r2SCAN+rVV10 predicts that KCdAs (space group P4/nmm) has a mean on-site interatomic force constant (IFC) for K of 33 N/m, a mean on-site interatomic force constant (IFC) for Cd of 68 N/m and a mean on-site interatomic force constant (IFC) for As of 82 N/m.
HSE06 + spin-orbit coupling predicts that p-type conduction in B1 LaSb has a max. power factor/τ (T = 300 K) of 5.5 ×10¹⁰ W/(m K² s), a max. power factor/τ (T = 600 K) of 19 ×10¹⁰ W/(m K² s) and a max. power factor/τ (T = 900 K) of 33 ×10¹⁰ W/(m K² s).